Simulation summary

1. gas-phase reaction VCl3(OiPr) → VCl3 + OiPr: a collision-limit estimate on r2SCAN-D4//PBE0-D3(BJ) (remark: not checked against measurements) log10 of an upper bound on the high-pressure rate constant in s⁻¹ at 200 °C -19.1, log10 of an upper bound on the high-pressure rate constant in s⁻¹ at 300 °C -12.4, log10 of an upper bound on the high-pressure rate constant in s⁻¹ at 400 °C -7.6
2. the gas-phase dissociative ionization e⁻ + HfCl4(SMe2) → HfCl3(SMe2)⁺ + Cl + 2 e⁻: ωB97M-V//ωB97X-D3(BJ) (remark: not checked against measurements) thermodynamic threshold (T = 0 K) 10.90 eV
3. bare Mo(110) versus amorphous Si3N4 with 4.3 NH2 and 4.3 NH per nm², initial uptake of Mo(CO)6 after the inhibitor benzenethiol (100 Pa; a layer with a one-molecule gap in each cell wherever it stays), precursor at 10 Pa: transition-state theory on optB88-vdW//r2SCAN+rVV10 (no better than guessing on published processes) (remark: r2SCAN+rVV10 missed its lab check on sticking probabilities; first steps on ideal surfaces, not a film's selectivity; one patch of a glass that a learned potential made; the slab has a lower form; this approach missed its lab check on selectivity; uptake on Mo(110) may be too high) log10(R_Mo(110)/R_Si3N4) for uptake at 150 °C 10.4, log10(R_Mo(110)/R_Si3N4) for uptake at 250 °C 9.2, log10(R_Mo(110)/R_Si3N4) for uptake at 350 °C 10.9
4. amorphous In-Ga-Zn-O (In:Ga:Zn = 10:1:1), In atom (bonded to 6 O; 3.69 Å from the defect) at an O vacancy holding one H (charge -1; as H on metal; the missing O was bonded to 4 In; nearest metals In at 1.7 Å, In at 1.9 Å, In at 2.2 Å, In at 3.1 Å and In at 3.7 Å): HSE06 on r2SCAN geometries (remark: such values missed their lab check, which had only other elements; a learned potential made the glass; it may ionize in a larger cell; metals trap two of the electrons, and in HSE06 such forms are almost never as stable as charge +1) ¹¹⁵In quadrupolar coupling constant C_Q 84 MHz
5. gaseous CrO2(OH), name: hydroxodioxochromium: ωB97M-V//ωB97X-D3(BJ) (remark: not checked against measurements) VDE of the anion 3.27 eV
6. a-Al2O3 with an OH site density of 7.2 sites/nm², reaction [C6H6N]* + WCl5 → Cl* + [C6H6N]WCl4 at a full inhibitor layer of aniline (bound by aniline + OH* → C6H6N* + H2O; 4.5 per nm²), less one molecule per cell,, A = 1.11 nm² per cell: r2SCAN+rVV10 (remark: one patch of a glass that a learned potential made; the slab has a lower form) reacting W-N distance at the transition state 3.04 Å, reacting Cl-Al distance at the transition state 3.67 Å, reacting W-Cl distance at the transition state 2.51 Å, reacting N-Al distance at the transition state 1.87 Å
7. decomposition of adsorbed CHC to adsorbed CH and adsorbed atomic carbon on the W(110) surface: optB88-vdW//rev-vdW-DF2 (remark: not checked against measurements) reaction energy for separately adsorbed reactants and products -0.07 eV
8. gas-phase dissociation Ga(Me-amd) → Ga + Me-amd, Me-amd: N,N'-dimethylacetamidinato: B2GP-PLYP-D3(BJ)//ωB97X-D3(BJ) (remark: not checked against measurements) BDE at 0 K 3.83 eV